First-principles data

1. iron oxyfluoride [I4$_{1}$/a]: r2SCAN+U closest Fe–O contact distance 1.86 angstrom, closest Fe–F contact distance 2.07 angstrom